{"formula": "Cu contact on InGaAs2 (001)", "xc": "r²SCAN", "interface energy [J/m²]": 1.02}
{"formula": "TiN contact on Ga2AsSb (110)", "xc": "r²SCAN", "interface energy [J/m²]": 1.93}
{"formula": "Ta contact on Si (110)", "xc": "r²SCAN", "interface energy [J/m²]": 0.276}
{"formula": "Cd contact on SiGe (001)", "xc": "r²SCAN", "interface energy [J/m²]": 0.653}
{"formula": "Ti5Ge3 on SiGe(110)", "xc": "r²SCAN", "interface energy [J/m²]": 0.590}
{"formula": "Be contact on InGaP2 (001)", "xc": "r²SCAN", "interface energy [J/m²]": 1.41}
{"formula": "Hf contact on ZnSe (110)", "xc": "r²SCAN", "interface energy [J/m²]": -0.237}
{"formula": "Ir contact on BAs (110)", "xc": "r²SCAN", "interface energy [J/m²]": 1.07}
{"formula": "Rh contact on Cd2SeTe (001)", "xc": "r²SCAN", "interface energy [J/m²]": 0.796}
{"formula": "Dy on GaAs(110)", "xc": "r²SCAN", "interface energy [J/m²]": -5.00}
{"formula": "Mo contact on Si (111)", "xc": "r²SCAN", "interface energy [J/m²]": 0.890}
{"formula": "Os contact on InAlP2 (001)", "xc": "r²SCAN", "interface energy [J/m²]": 1.56}
{"formula": "In contact on AlSb (001)", "xc": "r²SCAN", "interface energy [J/m²]": 0.331}
{"formula": "GdSi contact on AlP (001)", "xc": "r²SCAN", "interface energy [J/m²]": -0.0267}
{"formula": "Os on CdSe(0001)", "xc": "r²SCAN", "interface energy [J/m²]": 1.70}
{"formula": "PtGe2 contact on Ge (110)", "xc": "r²SCAN", "interface energy [J/m²]": 0.565}
{"formula": "CoSi contact on GaSb (001)", "xc": "r²SCAN", "interface energy [J/m²]": 1.44}
{"formula": "Mg contact on Ga2AsSb (110)", "xc": "r²SCAN", "interface energy [J/m²]": -0.138}
{"formula": "NiSi contact on GaAs (001)", "xc": "r²SCAN", "interface energy [J/m²]": 1.46}
{"formula": "MnSi on Ge(110)", "xc": "r²SCAN", "interface energy [J/m²]": 1.53}
{"formula": "V contact on InAlP2 (110)", "xc": "r²SCAN", "interface energy [J/m²]": 0.00232}
{"formula": "NiSi contact on InAs (001)", "xc": "r²SCAN", "interface energy [J/m²]": 1.30}
{"formula": "RhSi contact on In2AsP (001)", "xc": "r²SCAN", "interface energy [J/m²]": 1.23}
{"formula": "Lu contact on CdS (0001)", "xc": "r²SCAN", "interface energy [J/m²]": -4.39}